Simulation summary

ωB97M-V/SMD//B3LYP-D4 with no outer waters predicts that [Sc(C$_{2}$H$_{6}$O$_{7}$P$_{2}$)(H$_{2}$O)$_{5}$]⁺(aq) (capped trigonal prismatic, singlet, ligand bound by 2 phosphoryl O, protonated at alcohol O and phosphoryl O ×2; ligand, in any protonation state: 1-hydroxyethane-1,1-diphosphonate) has an orbital energy of the HOMO of -10.078 eV, a LUMO level (possibly a diffuse orbital) of 0.398 eV, an implicit solvation energy of -505.5 kJ mol⁻¹ and a dipole moment about the center of mass of 27.97 D. scalar-relativistic CCSD(T) predicts that an isolated Mg⁰–Tl⁰ atom pair (lowest state found, referenced to the free atoms) (remark: not checked against measurements; lacks spin-orbit coupling, which matters here) has an interatomic potential at 1.5 Å of 17.53 eV, an interatomic potential at 1.6 Å of 12.38 eV, an interatomic potential at 1.8 Å of 6.242 eV, an interatomic potential at 2 Å of 2.969 eV, an interatomic potential at 2.2 Å of 1.270 eV and an interatomic potential at 2.4 Å of 0.392 eV. ωB97M-V//ωB97X-D3(BJ) gives gaseous ZrCp2Me (name: bis(cyclopentadienyl)(methyl)zirconium) (remark: not checked against measurements; a ground state's spin is unsure) an adiabatic electron affinity (AEA) of 0.17 eV and an anion vertical electron detachment energy (VEDE) of 0.22 eV. RPBE//rev-vdW-DF2 predicts that the splitting of surface-bound Ta(NH$_{3}$)I$_{2}$ into surface-bound TaI$_{2}$ and NH$_{3}$ on the nitrogen-terminated (10$\bar{1}$1) face of the epsilon phase of TaN (remark: this method puts whole depositions too far uphill) has a reaction energy with each species adsorbed separately of -0.14 eV. r²SCAN predicts that interstitial H near the interface of Si$_{3}$N$_{4}$ on the polar faces of GaN (a-Si$_{3}$N$_{4}$ on N-face GaN(000$\bar{1}$), interface 2, 1.8 Å into the Si$_{3}$N$_{4}$, q = +1: bonded to 1 N, q = -1: bonded to 1 Si) (remark: one site in one model; one charge is only metastable; the H stays a proton, with its electrons on the stack's own atoms; the same calculation in HSE06 missed its lab check) has a (+1/0) charge transition level above the VBM of GaN of 3.19 eV. r2SCAN+rVV10 gives the reaction O-SiH(NMe2)2* + H2O2 → O-Si(NMe2)2(OH)* + H2O (oxidant's insertion; following O-H* + SiH(NMe2)3 → O-SiH(NMe2)2* + HNMe2; the grafted Si is bonded to one O of the surface) on α-cristobalite SiO2(101) with 4.9 single silanols per nm² (1.63 nm² cell) a Bader partial charge of the reacting silicon atom at the transition state of 3.11 e. PBEsol (partly with r2SCAN force constants) + T-matrix and Boltzmann transport gives a N-on-O substitution (NO) in MgO (zero net charge, N↑ − N↓ = 1) (remark: the same calculation in r2SCAN missed its lab check; leaves out scattering by the defect's spin or reorientation; the change in the bonds probably reaches beyond the atoms calculated; sensitive to a small gap between the defect's levels) a defect concentration giving Δκ$_{L}$/κ$_{L}$,0 = −10% at room temperature of 5.5e+19 cm^-3 and a defect concentration giving Δκ$_{L}$/κ$_{L}$,0 = −50% at room temperature of 8.3e+20 cm^-3. HSE06 predicts that a Sn-on-Al substitution (SnAl) in AlSb (remark: spin-orbit coupling matters here, and is left out; a lower state may be missing; a charge may not be stable; this method missed its lab check) has a (0/+) level relative to the valence band maximum of 1.47 eV, a (0/+) level's depth below the conduction band minimum of 0.29 eV, a (−/0) level relative to the valence band maximum of 1.56 eV and a (−/0) level's depth below the conduction band minimum of 0.19 eV. r2SCAN-D4/SMD//B3LYP-D4 gives the aqueous cleavage of the Si-Si bond of Si(SiH3)2(OH)-SiH3 (a cluster model of silicon) by F⁻ with NH4⁺ (3 further explicit waters, etchant at 1 mol/L, its parts already together, associative path) (remark: this method missed its lab check) a largest free energy barrier at 25 °C measured from the reactants or any preceding minimum of 69.9 kJ mol⁻¹ and a decadic logarithm of the Eyring–Polanyi rate per bond in s⁻¹ at 25 °C with the pre-formed etchant complex at 1 mol dm⁻³ of 0.5. transition-state theory on rev-vdW-DF2//r2SCAN+rVV10 predicts that triethylaluminium adsorbed on a full inhibitor layer of aniline (bound by aniline → C6H6N* + ½ H2; 2.6 per nm²) on Mo (110), bare (lateral cell area 1.54 nm², under 10 Pa of gas) (remark: not checked against measurements; with estimated vibrations) has a log₁₀ of the equilibrium fractional surface coverage of the undissociated molecule at 250 °C, reactions excluded of -6.3. PBEsol on HSE06 geometries predicts that a vacancy on the N sublattice next to a C-on-N substitution (VN–CN) in Si$_{2}$N$_{2}$O (Cmc2$_{1}$) (charge -1, spin 1/2, about C1 symmetry, nucleus: Si with 1 O at 1.62 Å and 3 N at 1.70 to 1.72 Å, 2.95 Å from the atom with the most spin) has a net unpaired spin inside the atomic Voronoi polyhedron of 0.013 electrons. rev-vdW-DF2 gives surface-bound NH on the mixed Si/Ti-terminated (0001) plane of Ti$_{5}$Si$_{3}$ (surface cell area 1.44 nm²) an average Bader charge per adsorbate at a coverage of 10.4 nm⁻² of -1.32 e. r2SCAN on r2SCAN+rVV10 geometries gives the reaction Si-O + H2S → Si-SH + H-O of one molecule with one Si-O bond in organosilicate glass (SiCOH) with two methyl groups to three Si (modelled as Si27C18O45H54) (at one 1.62 Å bond picked as typical, with the attacked Si bonded to 4 O, and the leaving O to 2 Si at an angle of 139° to the bond) (remark: barely checked against measurements; the glass is a bond-switching model; probably about 0.2 eV too low, to judge by coupled cluster on molecules) a reaction barrier measured from the free molecule and the empty glass of 2.14 eV and an E$_{TS}$ − E(lowest state of the molecule beside the bond) of 2.26 eV. r2SCAN+rVV10 gives Si(110), with one H on each top Si atom, after replacing 2.4 H per nm² by Cl (1.25 nm² cell) (remark: from a provisional projection) an arithmetic mean of the Cl-Si ICOHP over added Cl atoms bonded to 1 Si of -6.74 eV and an ICOBI bond index of the Cl–Si bonds, averaged over added Cl with Si coordination number 1 of 0.85. ωB97M-V/SMD//B3LYP-D4 with no outer waters predicts that [Ru(C$_{10}$H$_{12}$N$_{2}$O$_{8}$)(H$_{2}$O)]⁻ in aqueous solution (octahedral, doublet, ligand bound by 2 amine N and 3 carboxyl O; ligand, in any protonation state: ethylenediaminetetraacetate) has a lowest Wiberg bond index (WBI) among the Ru–carboxyl O bonds of 0.39, a highest Ru–O(carboxyl) Wiberg bond order of 0.47, a lowest Wiberg bond order from Ru to the ligand's amine N of 0.39, a highest Wiberg bond order from Ru to the ligand's amine N of 0.44 and a Ru–O(water) Wiberg bond order of 0.29. r²SCAN predicts that a H interstitial defect (H$_{i}$) in ScAl$_{3}$ (Pm$\bar{3}$m) (p(H$_{2}$) = 1 bar, compound formation neglected) (remark: not checked against measurements) has a log10 of the equilibrium concentration of dissolved H in atoms per host atom at 100 °C of -12.3, a log10 of the equilibrium concentration of dissolved H in atoms per host atom at 400 °C of -8.1 and a log10 of the equilibrium concentration of dissolved H in atoms per host atom at 800 °C of -6.1. transition-state theory on rev-vdW-DF2//r2SCAN+rVV10 gives the reaction [C6H5N]H* + Hf(NMe2)4 → [C6H5N]Hf(NMe2)3* + HNMe2 (Hf(NMe2)4 = tetrakis(dimethylamido)hafnium) at a full inhibitor layer of aniline (bound by aniline + OH* → C6H6N* + H2O; 4.5 per nm²) on amorphous Al2O3 with 7.2 OH per nm² (1.11 nm² cell, gas at 10 Pa) (remark: not checked against measurements; from a constrained structure, not a true saddle; one patch of a glass that a learned potential made; the slab has a lower form; with estimated vibrations) an activation energy of the reaction from the adsorbed state, from the local Arrhenius slope at 250 °C of 5.24 eV, a log10 of the rate constant from the adsorbed state in s⁻¹ at 250 °C of -40.6 and a log10 γ (γ = reaction probability per collision) at 250 °C of -54.8. HSE06 (relaxed in HSE06) predicts that one N atom replacing one O atom in amorphous In-Ga-Zn oxide (In:Ga:Zn atomic ratio 3:2:1) (on a fourfold-coordinated O site with Ga (1.88, 1.89 Å) and In (2.25, 2.29 Å) neighbors in the defect-free host) (remark: a learned potential made the glass; not checked against measurements, and a related check on crystals missed; one site in one model) has a V_O filling energy per ½N$_{2}$ (charge 0 vacant, -1 occupied, ε$_{F}$ at the CBM, negative if energy is released) of 0.07 eV and a V_O filling energy per ½N$_{2}$ (charge +2 vacant, -1 occupied, ε$_{F}$ at the CBM, negative if energy is released) of -0.40 eV. r2SCAN+rVV10 gives HF on β-Si$_{3}$N$_{4}$(0001) with surface coverages of 6.0 OH/nm² and 6.0 NH/nm² (not dissociated, surface concentration 0.67E14 cm-2) (remark: the surface is metastable, as it has a lower form) a length of the shortest F-H···O H-bond, measured from the adsorbate H atom to the acceptor of 1.58 Å and a largest change in F–H bond distance upon adsorption of 0.043 Å. rev-vdW-DF2 predicts that substitutional N at a site 4.2 Å below the Ru(0001) surface (N moves off-site on relaxation) (remark: this method missed its lab check on pure metals) has a substitution energy of N for Ru (N referenced to gas-phase NH$_{3}$ minus 3/2 H$_{2}$, Ru to solid Ru) of 4.09 eV. r2SCAN on r2SCAN+rVV10 geometries predicts that a Ni atom (bonded to 4 P) of gaseous tetrakis(trifluorophosphine)nickel (Ni(PF3)4) (free molecule) has a Bader charge on Ni in the ground state of -0.13 e and a Bader charge of Ni with the core hole (hole charge included) of 0.13 e. r2SCAN+rVV10 predicts that a polar tetragonal (P4mm) PbTiO$_{3}$(001) slab between the (001) faces of two short-circuited platinum electrodes (17 cation planes thick, ending in TiO2, fcc Pt strained to fit the film, abrupt single-domain model, planes counted from the interface that the polarization points away from) (remark: not checked against measurements) has a N(E$_{F}$) in cation plane 1 of 0.054 per eV per cation, a N(E$_{F}$) in cation plane 2 of 0.0044 per eV per cation, a N(E$_{F}$) in cation plane 3 of 0.0018 per eV per cation, a N(E$_{F}$) in cation plane 4 of 8.4e-05 per eV per cation, a N(E$_{F}$) in cation plane 5 of 4.2e-05 per eV per cation and a N(E$_{F}$) in cation plane 6 of 3.4e-06 per eV per cation. transition-state theory on r2SCAN on r2SCAN+rVV10 geometries gives one NO molecule in P-doped silica glass (PSG, atomic P/Si = 1/8, Si$_{32}$P$_{4}$O$_{74}$ supercell) (remark: not checked against measurements; the glass is a bond-switching model; the search can miss sites where the gas takes an electron or reacts; uncertain by an order of magnitude or more; a real film may be far more permeable) a 5-cell median of log₁₀ permeability at 25 °C in the dilute limit, with permeability in mol·m/(m²·s·Pa) of -29.6, a 5-cell median of log₁₀ permeability at 200 °C in the dilute limit, with permeability in mol·m/(m²·s·Pa) of -24.5, a 5-cell median of log₁₀ permeability at 400 °C in the dilute limit, with permeability in mol·m/(m²·s·Pa) of -21.8 and a 5-cell median of log₁₀ permeability at 900 °C in the dilute limit, with permeability in mol·m/(m²·s·Pa) of -19.0. PBEsol predicts that (Zn, Zr)-codoped w-GaN with Zn on 4.17% and Zr on 4.17% of cation sites (zero pressure, one Ga$_{44}$Zn$_{2}$Zr$_{2}$N$_{48}$ SQS) (remark: the same calculation in r2SCAN+rVV10 missed its lab check) has a high-frequency dielectric constant perpendicular to the c axis of 6.03 and an extraordinary component of the high-frequency dielectric tensor, E ∥ c of 6.25. HSE06 on r2SCAN+rVV10 geometries gives a 5-layer stack of WSe2 in AbA BaB CbC BcB CbC stacking (stacking listed bottom to top, anions in uppercase) (remark: not checked against measurements) a CB edge position (0.53 of the way from the zone centre to K) vs. top vacuum level of -3.614 eV, a share of the CBM partial charge density in layer 1 from the bottom of 5 %, a share of the CBM partial charge density in layer 2 from the bottom of 15 %, a share of the CBM partial charge density in layer 3 from the bottom of 33 %, a share of the CBM partial charge density in layer 4 from the bottom of 34 % and a share of the CBM partial charge density in layer 5 from the bottom of 14 %. LDA predicts that monoclinic (P21/c) Hf0.5Zr0.5O2 with La on 6.25% of the cation sites and compensating vacancies on 1.56% of the O sites (clamped to the polar phase's (001) plane at -3% biaxial strain, in its own lowest orientation, one quasi-random Hf15Zr15La2O63 cell) (remark: not checked against measurements) has an energy relative to the polar orthorhombic Pca2_1 film of -2.9 meV per formula unit. rev-vdW-DF2//PBE0-D3(BJ) predicts that the gas-phase reaction CH2CHNCH2 → CH2CNCH2 + H (remark: not checked against measurements) has a reaction enthalpy at 298 K of 385.0 kJ mol⁻¹. PBEsol + harmonic transition-state theory on rescaled r2SCAN geometries and vibrations predicts that migration of the O interstitial in Au (Fm$\bar{3}$m) (H$_{2}$O/H$_{2}$ atmosphere at 1 bar per gas, treated as a dilute solid solution with no compound precipitation) (remark: the same calculation in r2SCAN missed its lab check on diffusivities) has a base-10 logarithm of the permeability in atoms per meter per second at 100 °C of -37.9, a base-10 logarithm of the permeability in atoms per meter per second at 400 °C of -11.7 and a base-10 logarithm of the permeability in atoms per meter per second at 800 °C of 0.6. LAK ΔSCF on r2SCAN geometries predicts that a Ga atom (with a share of the trapped electrons; neighbours O at 1.89, 1.91 and 1.94 Å; nearest metal Zn at 2.93 Å; 2.48 Å from the defect) at interstitial H (charge -1; as a hydroxyl; nearest metals Ga at 2.5 Å, In at 2.5 Å, In at 2.6 Å, In at 2.7 Å and Zn at 2.8 Å) in amorphous 1:1:4 indium-gallium-zinc oxide (remark: not checked against measurements; a learned potential made the glass; it may ionize in a larger cell; metals trap two of the electrons, and in HSE06 such forms are almost never as stable as charge +1; includes a lasting rearrangement of the glass; without the cell's charged background, about 0.2 eV higher per unit of positive charge) has a gallium 2p core-level binding energy minus its mean value in the film without defects of -1.29 eV. HSE06 on r2SCAN+rVV10 geometries predicts that layered hexagonal (held flat) Al0.75Sc0.25N with O on 12.5% of the anion sites and compensating vacancies on 4.17% of the cation sites (stress-free, one quasi-random Al34Sc12N42O6 cell) (remark: this method missed its lab check) has a theoretical E$_{gap}$ (counting any defect levels) of 3.43 eV. HSE06 gives a Mn interstitial defect (Mn$_{i}$) in AlN (at the global minimum of its migration energy profile) (remark: the supercell may bias an open shell's anisotropy; not checked against measurements) a minimum eigenvalue of the elastic dipole tensor P(q = +2), electron chemical potential at the VBM (positive for a defect that expands the host) of 10.2 eV, an intermediate principal value of the elastic dipole tensor (positive = expansive) for charge state +2, Fermi level at the VBM of 12.0 eV and an elastic dipole tensor, max. principal value (q = +2, E$_{F}$ at VBM, > 0 for expansion) of 29.8 eV. RPBE gives one Ir atom adsorbed on O-covered TiN(111) (1 ML O at the positions of the next N plane) (remark: the same calculation in r2SCAN+rVV10 missed its lab check on metal adatoms; the adatom is metastable, as it's lower once it enters or rearranges the surface; an idealized termination) an E$_{ad}$, free-atom reference (negative for exothermic adsorption) of -1.954 eV.